First-principles data

## Ni(CH2CHCH2)Cp adsorbed on Si-terminated NiSi2(111) precovered with 5.2 CH3 per nm², 1.15 nm² cell
rev-vdW-DF2 results
shortest Ni–Si bond length between adsorbate and surface: 2.33 Å
shortest C–Si bond length between adsorbate and surface: 1.93 Å
longest Ni-C bond length in the adsorbate: 2.25 Å
largest C-C bond length inside the adsorbate: 1.51 Å

## NiCl2 on Ni-terminated δ-Ni2Si(100) (b < a < c setting) with 11.5 H nm⁻² preadsorbed, 1.05 nm² cell
rev-vdW-DF2 results
shortest Ni–Si bond length between adsorbate and surface: 2.39 Å
shortest bond from adsorbate Ni to surface Ni: 2.42 Å
shortest Cl–Ni bond length between adsorbate and surface: 2.23 Å
longest Ni-Cl bond length in the adsorbate: 2.20 Å